Calculated properties

scalar-relativistic MP2 gives the rhodium–bismuth neutral-atom pair in isolation (energies in the center-of-mass system, collision at zero impact parameter, lowest state found) (remark: not checked against measurements; lacks spin-orbit coupling, which matters here) a minimum interatomic separation R_min in a collision at 30 eV of 1.522 Å and a minimum interatomic separation R_min in a collision at 100 eV of 1.267 Å.

scalar-relativistic Hartree-Fock predicts that the antimony–platinum neutral-atom pair in isolation (energies in the center-of-mass system, collision at zero impact parameter, lowest state found) (remark: not checked against measurements; lacks spin-orbit coupling, which matters here) has a minimum interatomic separation R_min in a collision at 1 eV of 2.107 Å, a minimum interatomic separation R_min in a collision at 3 eV of 1.984 Å, a minimum interatomic separation R_min in a collision at 10 eV of 1.771 Å, a minimum interatomic separation R_min in a collision at 30 eV of 1.546 Å and a minimum interatomic separation R_min in a collision at 100 eV of 1.274 Å.